First-principles data

[PBEsol] Y5Mo2O12 [C2/m], -1.5% uniaxial strain along [100]: density of states within about 0.4 eV of the Fermi energy = 0.171 states/eV per atom, DOS spin polarization near EF = 25.28 %, maximum local spin moment = 0.309 μ_B, ΔE vs. the undeformed cell = 2.214 meV/atom, stress along the uniaxial loading direction (positive for tension) = -3.409 GPa
[r2SCAN] Fe-Co-Pt compound Fe2CoPt3 [Cmmm, orthorhombic]: lattice parameter a = 3.830 Å, unit-cell parameter b = 11.55 Å, lattice parameter c = 7.458 Å, crystal density = 15.22 g/cm3, mean NN distance = 2.663 Å, distance from platinum to the closest atom in its first coordination shell = 2.653 Å